First-principles data

manganese at the symmetric [1$\bar{1}$0] tilt boundary Σ3 (112) of fcc rhodium, segregant areal density 1.41 nm^-2 / r²SCAN (remark: this method missed its lab check; the solute's site lies off the boundary plane) / segregation energy from its most stable site in bulk Rh (negative if bound) (most stable site): -0.04 eV
B diffusion along the coincidence interface of Rh(111) with N-terminated wurtzite AlN(000-1), near-coincidence 4:3 cell, rotated through 30°, AlN layer under -0.1% and -0.1% in-plane strain / RPBE (remark: the same calculation in r2SCAN missed its lab check; an idealized interface) / segregation energy from its most stable site in bulk Rh (negative if bound): -0.35 eV